First-principles data

Within Meep, on r²SCAN with the gap of HSE06, monoclinic yttrium oxytungstate (gap: HSE06, wavelength: 193, period: 100, width: 30, height: 150) is found to have a polarization extinction ratio (PER) of the wire grid at 193 nm of 36.3 dB and a wire-grid transmission for the passed polarisation at 193 nm of 27 %.

The (01-15) facet of Po2Te3 (space group No. 166) was studied in PBEsol, where its workfunction equals 4.6 eV.

ScW3C (space group No. 123) was studied in r2SCAN, where its formation energy from the elements equals -0.2 eV per atom.

HgTiMoO6 (space group No. 60) was studied in r²SCANh (remark: without LO-TO splitting), where its ω_max(Γ) equals 892 cm^-1.

Within HSE06 with spin-orbit coupling where it matters, averaged at 300 K, over all directions, TiSnO3 (space group No. 163) (carriers: holes) is found to have an avg. mh* at the HSE06 level of 0.48 m_e.

Within r2SCAN, GdAu3O6 (space group P-3m1) is found to have a bulk modulus K of 103 GPa.

The (101) facet of HfAl2Ge (space group No. 139) was studied in r2SCAN, where its workfunction equals 4.3 eV.

Within HSE06, SiC3 (space group No. 137) is found to have a calculated band gap of 2.3 eV.

Within r2SCAN, ZnAl2SnAs4 (space group No. 82) is found to have a formation energy from the elements of -0.4 eV per atom.

Within r2SCAN, IrBi2 (space group No. 14) is found to have a light transmittance τv of a layer of thickness 10 nm under daylight illumination of 16 %, a localized surface plasmon resonance quality factor −ε1/ε2 at 633 nm of 0.00, a R at 633 nm of 52 %, a difference in reflectivity between polarization directions at a wavelength of 633 nm of 5 points, a mean imaginary relative permittivity ε″ due to interband transitions in the 800–2500 nm range of 29.8 and a ⟨σ_abs⟩/V over the 700–1350 nm band for a small sphere in H₂O of 3.3 μm² per μm³.

KBa3VAs4 (space group No. 218) was studied in r2SCAN, where its formation energy from the elements equals -1.1 eV per atom.

The (001) surface of Si3B4O12 (space group P1) was studied in r²SCAN+rVV10, where its γ_surf equals 0.8 J m⁻².

WMoO6 (space group P-1) was studied in r²SCAN+U, where its mean atomic volume equals 13 Å³ per atom.

ScInS2 (space group No. 166) was studied in r²SCAN+rVV10, where its net spin moment equals 0.0 μB/atom.

Within PBEsol, the (211) facet of PaSi3 (space group No. 221) is found to have a γ_surf of 1.6 J m⁻².

Within r²SCAN+U, Ag2Mg2Fe(AsO4)3 (space group C2/c) (temperature: 300) is found to have a r2SCAN+U BTE 4ph share of heat-carrying phonon scattering at T = 300 K of 12.2 % and a thermal-conductivity-weighted median phonon mean free path Λ50 at 300 K (Boltzmann transport, r2SCAN with Hubbard U) of 6.7 nm.